Simulation summary

Task: estimate the DFT-r2SCAN result for KMgTeI in P3m1 (remark: without LO-TO splitting).
Answer: maximum zone-center phonon frequency (no LO-TO splitting) 272 cm-1

Q: What does PET-OMat-S (machine-learned potential) give for ordered NbAs0.4P0.6 in P-6m2 (remark: without LO-TO splitting)?
A: The maximum zone-center phonon frequency (no LO-TO splitting) is 388 cm-1.